DFT results

According to PBEsol, Pᵢ[0] in Ag1 P1 S3 in C2/m, No. 12 (30-atom supercell, referenced to the pure elements) has a defect formation energy of 1.5 eV. According to MACE-MPA-0+D3(BJ) (machine-learned potential), a neutral Mg vacancy in MgZn4O5 in R-3m (40-atom cell, from the pure elements) has a defect formation energy of 6.0 eV.